Computed values

Crystal  Case  Theory  Remark  Result
clean a-HfO₂ surface  reaction Ru(dmbd)(CO)3 → RuC9H10O3* (in which its C bonds to the surface's O; Ru(dmbd)(CO)3 = tricarbonyl(2,3-dimethylbutadiene)ruthenium), surface cell area 1.19 nm², p = 10 Pa  transition-state theory on HSE06-D3(BJ)//r2SCAN+rVV10  r2SCAN+rVV10 missed its lab check on sticking probabilities; one patch of a glass that a learned potential made; the product can fall back, so it assumes a further step that takes 1 s  log10 of the net turnover frequency in s⁻¹ at 150 °C, neglecting competing reactions 1.2; log10 of the net turnover frequency in s⁻¹ at 250 °C, neglecting competing reactions -1.9; log10 of the net turnover frequency in s⁻¹ at 350 °C, neglecting competing reactions -4.3; log10 of the net turnover frequency in s⁻¹ at 450 °C, neglecting competing reactions -6.1
pristine TiN(100)  reaction SiC3H9* + Cl* → SiC2H6Cl* + CH3* at a full inhibitor layer of chlorotrimethylsilane (bound by SiMe3Cl → SiC3H9* + Cl*; 2.2 per nm²), 1.78 nm² supercell  rev-vdW-DF2//r2SCAN+rVV10  r2SCAN+rVV10 missed its lab check on layers' densities and losses  kinetic barrier 0.98 eV